First-principles data

## (101) AgCd2AlTe4 surface (space group I-42m)
r²SCAN results
specific surface energy: 0.33 J/m²